First-principles data

Task: estimate the r2SCAN meta-GGA result for Zr$_{8}$In (I4/mmm).
Answer: ⟨q$_{Bader}$⟩(Zr) 0.20 e and ⟨q$_{Bader}$⟩(In) -1.48 e

Task: estimate the r2SCAN meta-GGA result for HgHfGeO$_{5}$ (C2/c).
Answer: ⟨q$_{Bader}$⟩(Hg) 1.12 e, ⟨q$_{Bader}$⟩(Hf) 2.79 e, ⟨q$_{Bader}$⟩(Ge) 2.49 e and ⟨q$_{Bader}$⟩(O) -1.28 e

Q: What does r2SCAN meta-GGA give for Sc4Bi2N (I4/mmm)?
A: The ⟨q$_{Bader}$⟩(Sc) is 1.45 e, the ⟨q$_{Bader}$⟩(Bi) is -1.87 e and the ⟨q$_{Bader}$⟩(N) is -2.05 e.

Q: What does r²SCAN+U give for NiTi4O4(PO4)4 (P21/c)?
A: The ⟨q$_{Bader}$⟩(Ni) is 1.43 e, the ⟨q$_{Bader}$⟩(Ti) is 2.46 e, the ⟨q$_{Bader}$⟩(P) is 3.91 e and the ⟨q$_{Bader}$⟩(O) is -1.34 e.

Q: What does r2SCAN meta-GGA give for Nd$_{5}$Fe$_{2}$B$_{6}$ (R-3m)?
A: The ⟨q$_{Bader}$⟩(Nd) is 0.83 e, the ⟨q$_{Bader}$⟩(Fe) is -0.29 e and the ⟨q$_{Bader}$⟩(B) is -0.56 e.

Task: estimate the r2SCAN meta-GGA result for Cr$_{2}$MnFeAl$_{2}$ (P4mm).
Answer: ⟨q$_{Bader}$⟩(Cr) -0.03 e, ⟨q$_{Bader}$⟩(Mn) -0.23 e, ⟨q$_{Bader}$⟩(Fe) -1.05 e and ⟨q$_{Bader}$⟩(Al) 0.67 e

Task: estimate the r²SCAN+rVV10 result for C$_{5}$H$_{7}$CdCl$_{2}$N$_{3}$O$_{3}$ (P-1).
Answer: ⟨q$_{Bader}$⟩(Cd) 1.26 e, ⟨q$_{Bader}$⟩(C) 0.94 e, ⟨q$_{Bader}$⟩(O) -1.26 e, ⟨q$_{Bader}$⟩(N) -1.33 e, ⟨q$_{Bader}$⟩(H) 0.45 e and ⟨q$_{Bader}$⟩(Cl) -0.67 e

Task: estimate the r2SCAN meta-GGA result for Ni5InTe (P4/mmm).
Answer: ⟨q$_{Bader}$⟩(Ni) -0.09 e, ⟨q$_{Bader}$⟩(In) 0.52 e and ⟨q$_{Bader}$⟩(Te) -0.05 e

Task: estimate the r2SCAN meta-GGA result for Pt$_{6}$AuGa (P4/mmm).
Answer: ⟨q$_{Bader}$⟩(Pt) -0.18 e, ⟨q$_{Bader}$⟩(Au) 0.05 e and ⟨q$_{Bader}$⟩(Ga) 1.06 e

Q: What does r2SCAN meta-GGA give for Ca2FePdN (P4/mmm)?
A: The ⟨q$_{Bader}$⟩(Ca) is 1.38 e, the ⟨q$_{Bader}$⟩(Fe) is 0.34 e, the ⟨q$_{Bader}$⟩(Pd) is -1.41 e and the ⟨q$_{Bader}$⟩(N) is -1.69 e.

Task: estimate the r²SCAN+U result for CdMn$_{2}$(P$_{2}$O$_{7}$)$_{2}$ (P-1).
Answer: ⟨q$_{Bader}$⟩(Cd) 1.46 e, ⟨q$_{Bader}$⟩(Mn) 1.97 e, ⟨q$_{Bader}$⟩(P) 3.90 e and ⟨q$_{Bader}$⟩(O) -1.50 e

Q: What does r2SCAN meta-GGA give for NiCu$_{2}$Al$_{3}$ (Cmmm)?
A: The ⟨q$_{Bader}$⟩(Ni) is -2.08 e, the ⟨q$_{Bader}$⟩(Cu) is -1.13 e and the ⟨q$_{Bader}$⟩(Al) is 1.45 e.

Q: What does r2SCAN meta-GGA give for LaMnCuSi$_{2}$ (I-4m2)?
A: The ⟨q$_{Bader}$⟩(La) is 1.48 e, the ⟨q$_{Bader}$⟩(Mn) is 0.43 e, the ⟨q$_{Bader}$⟩(Cu) is -0.29 e and the ⟨q$_{Bader}$⟩(Si) is -0.81 e.

Task: estimate the r2SCAN meta-GGA result for Nb10Si6B (P-31m).
Answer: ⟨q$_{Bader}$⟩(Nb) 0.92 e, ⟨q$_{Bader}$⟩(Si) -1.28 e and ⟨q$_{Bader}$⟩(B) -1.52 e

Q: What does r²SCAN+rVV10 give for Ba5Au2O2 (C2/m)?
A: The ⟨q$_{Bader}$⟩(Ba) is 1.22 e, the ⟨q$_{Bader}$⟩(Au) is -1.57 e and the ⟨q$_{Bader}$⟩(O) is -1.47 e.

Q: What does r2SCAN meta-GGA give for EuPd$_{2}$Cu$_{3}$ (P6/mmm)?
A: The ⟨q$_{Bader}$⟩(Eu) is 1.40 e, the ⟨q$_{Bader}$⟩(Pd) is -0.58 e and the ⟨q$_{Bader}$⟩(Cu) is -0.08 e.

Task: estimate the r2SCAN meta-GGA result for Ac$_{2}$AsH$_{2}$I (P-3m1).
Answer: ⟨q$_{Bader}$⟩(Ac) 1.92 e, ⟨q$_{Bader}$⟩(As) -1.72 e, ⟨q$_{Bader}$⟩(H) -0.69 e and ⟨q$_{Bader}$⟩(I) -0.74 e

Task: estimate the r2SCAN meta-GGA result for delta-UO$_{3}$.
Answer: ⟨q$_{Bader}$⟩(U) 3.09 e and ⟨q$_{Bader}$⟩(O) -1.03 e

Task: estimate the r2SCAN meta-GGA result for ScWC2 (P63/mmc).
Answer: ⟨q$_{Bader}$⟩(Sc) 1.71 e, ⟨q$_{Bader}$⟩(W) 1.67 e and ⟨q$_{Bader}$⟩(C) -1.69 e

Task: estimate the r2SCAN meta-GGA result for Au7In3 (P-3c1).
Answer: ⟨q$_{Bader}$⟩(Au) -0.38 e and ⟨q$_{Bader}$⟩(In) 0.88 e

Q: What does r2SCAN meta-GGA give for Mo$_{2}$Ni$_{5}$Pt$_{2}$ (C2/m)?
A: The ⟨q$_{Bader}$⟩(Mo) is 0.93 e, the ⟨q$_{Bader}$⟩(Ni) is -0.05 e and the ⟨q$_{Bader}$⟩(Pt) is -0.81 e.

Task: estimate the r²SCAN+rVV10 result for Rb2ThBr2Cl4 (I4/mmm).
Answer: ⟨q$_{Bader}$⟩(Rb) 0.89 e, ⟨q$_{Bader}$⟩(Th) 2.52 e, ⟨q$_{Bader}$⟩(Br) -0.70 e and ⟨q$_{Bader}$⟩(Cl) -0.73 e

Task: estimate the r2SCAN meta-GGA result for CaLa (Pmmn).
Answer: ⟨q$_{Bader}$⟩(Ca) 0.92 e and ⟨q$_{Bader}$⟩(La) -0.92 e

Q: What does r2SCAN meta-GGA give for BaPdAg$_{2}$In$_{4}$ (R-3m)?
A: The ⟨q$_{Bader}$⟩(Ba) is 1.25 e, the ⟨q$_{Bader}$⟩(Pd) is -0.68 e, the ⟨q$_{Bader}$⟩(Ag) is -0.48 e and the ⟨q$_{Bader}$⟩(In) is 0.10 e.

Task: estimate the r2SCAN meta-GGA result for BaRh$_{5}$P$_{2}$ (Immm).
Answer: ⟨q$_{Bader}$⟩(Ba) 1.24 e, ⟨q$_{Bader}$⟩(Rh) -0.21 e and ⟨q$_{Bader}$⟩(P) -0.10 e

Task: estimate the r²SCAN+rVV10 result for Pb$_{2}$SbAt (R-3m).
Answer: ⟨q$_{Bader}$⟩(Pb) 0.60 e, ⟨q$_{Bader}$⟩(Sb) -0.72 e and ⟨q$_{Bader}$⟩(At) -0.48 e

Task: estimate the r²SCAN+rVV10 result for Ba$_{8}$RuAg$_{2}$ (C2/m).
Answer: ⟨q$_{Bader}$⟩(Ba) 0.57 e, ⟨q$_{Bader}$⟩(Ru) -1.92 e and ⟨q$_{Bader}$⟩(Ag) -1.32 e

Q: What does r2SCAN meta-GGA give for Zn$_{2}$Te$_{2}$O$_{7}$ (P1)?
A: The ⟨q$_{Bader}$⟩(Zn) is 1.41 e, the ⟨q$_{Bader}$⟩(Te) is 2.87 e and the ⟨q$_{Bader}$⟩(O) is -1.22 e.

Q: What does r2SCAN meta-GGA give for Y$_{2}$AgIn$_{3}$ (Fmmm)?
A: The ⟨q$_{Bader}$⟩(Y) is 1.53 e, the ⟨q$_{Bader}$⟩(Ag) is -0.88 e and the ⟨q$_{Bader}$⟩(In) is -0.72 e.

Q: What does r²SCAN+rVV10 give for InTi4Te8 (R-3m)?
A: The ⟨q$_{Bader}$⟩(In) is 0.72 e, the ⟨q$_{Bader}$⟩(Ti) is 1.47 e and the ⟨q$_{Bader}$⟩(Te) is -0.83 e.

Task: estimate the r²SCAN+rVV10 result for SrZn$_{2}$Bi$_{2}$ (P-3m1).
Answer: ⟨q$_{Bader}$⟩(Sr) 1.39 e, ⟨q$_{Bader}$⟩(Zn) 0.32 e and ⟨q$_{Bader}$⟩(Bi) -1.01 e

Q: What does r²SCAN+rVV10 give for C$_{18}$H$_{10}$CrO$_{5}$ (P-1)?
A: The ⟨q$_{Bader}$⟩(Cr) is 1.19 e, the ⟨q$_{Bader}$⟩(H) is 0.10 e, the ⟨q$_{Bader}$⟩(C) is 0.21 e and the ⟨q$_{Bader}$⟩(O) is -1.21 e.